Computed values

PET-MAD-S 1.6 (machine-learned potential) run on Sn₃PbSe₄ (No. 221) finished: compression modulus = 49 GPa
PET-OMAD-S (machine-learned potential) run on Nb₃C₂ (No. 127) finished: compression modulus = 265 GPa
MACE-MPA-0 (machine-learned potential) run on DyLaRu₆B₄ (No. 191) finished: compression modulus = 182 GPa
GGA-PBE run on Ga₂PSb (No. 26) finished: compression modulus = 57 GPa
SevenNet-0+D3(BJ) (machine-learned potential) run on CuAgIn2S4 (Ama2) finished: compression modulus = 58 GPa
MACE-MPA-0 (machine-learned potential) run on Ti₃Cr₃C₂N₄ (No. 156) finished: compression modulus = 223 GPa
PET-OMat-S (machine-learned potential) run on CdCrSe₂ (No. 160) finished: compression modulus = 48 GPa
PET-OMAD-S (machine-learned potential) run on Sc₃In₃AlGaN₈ (No. 8) finished: compression modulus = 198 GPa
PET-MAD-S 1.6 (machine-learned potential) run on Cd₅S₂SeTe₂ (No. 160) finished: compression modulus = 46 GPa
MACE-MPA-0 (machine-learned potential) run on GaAl₅P₄Sb₂ (No. 8) finished: compression modulus = 75 GPa
GGA-PBEsol run on Y₂CoAgSb₂ (No. 160) finished: compression modulus = 92 GPa
MACE-MPA-0+D3(BJ) (machine-learned potential) run on Cu₂InAlO₄ (No. 164) finished: compression modulus = 137 GPa